DFT results

With PBEsol ΔSCF on r2SCAN+rVV10 geometries, we obtain for a surface N atom (bonded to 2 H and Si, and to In of the adsorbate; donating an H bond to N; 0.1 Å above the adsorbate-free surface's top heavy atom) beside reacted InMe3 (split into C2H6In (on N) and CH3 (on Si)) on amorphous Si3N4 surface with 4.3 NH2 and 4.3 NH groups per nm² (adsorbed at a surface density of 0.86 × 10¹⁴ per cm²) (remark: its lab check passed, but had no case like this; one small patch, and a learned potential made the glass; the surface is metastable, as it has a lower form; other products may be lower) a N 1s BE (vs. E_vac of the adsorbate-free surface, one-point calibration to experiment) of 403.60 eV and a nitrogen 1s core-electron binding energy shift (ΔCEBE) from the same level in the substrate of 2.43 eV.